monoclinic K2CrOCl5 in Cm by DFT-HSE06 -> volume 28.0 Å³ per atom
rhombohedral Sn2GePb7 in R3m by DFT (LDA) -> volume 36.7 Å³ per atom
tetragonal BaCu2P2 in P4/nmm by OFR2 -> volume 17.8 Å³ per atom
Cs3KAuCl3 in P4/mmm by DFT-HSE06 -> volume 43.0 Å³ per atom
orthorhombic B3As2Sb in Imm2 by DFT-PBEsol -> volume 14.9 Å³ per atom
rhombohedral PdInO2 in R-3m by DFT (LDA) -> volume 13.5 Å³ per atom
monoclinic Sn2ZnN in C2/m by DFT (LDA) -> volume 17.1 Å³ per atom
cubic CaMgLa2 in Fm-3m by DFT-PBEsol -> volume 33.0 Å³ per atom
tetragonal BiSeO in I4/mmm, +1% uniaxial strain along [001] by PBEsol+D3 -> volume 20.3 Å³ per atom
orthorhombic Sc3SbTe2 in Immm by HISS+SOC -> volume 25.1 Å³ per atom
orthorhombic W4Si3Ge5 in Imm2, at 15 GPa by optB88-vdW -> volume 13.9 Å³ per atom
orthorhombic Hg5S4Se in Imm2 by PET-OMat-S (machine-learned potential) -> volume 27.7 Å³ per atom
rhombohedral As2SSe2 in R-3m, -0.75% biaxial strain in the (0001) plane by DFT (LDA) -> volume 20.8 Å³ per atom
cubic CrIr3 in Pm-3m by vdW-DF -> volume 14.4 Å³ per atom
tetragonal Ga3P2Sb in I-4m2, at 1.5 GPa by PET-MAD-S 1.6+D3(BJ) (machine-learned potential) -> volume 22.0 Å³ per atom
rhombohedral ZnIn2SnO6 in R3 by PBEsol+D3 -> volume 12.1 Å³ per atom